Simulation summary

Cu$_{2}$CoIrS$_{4}$ in Pm / LDA (remark: doubtful: it includes the strain energy of another functional's geometry) / energy of mixing ΔE$_{mix}$ (reference states: CuIrS$_{2}$ and CuCoS$_{2}$, both in space group P21/m): 14.44 meV atom⁻¹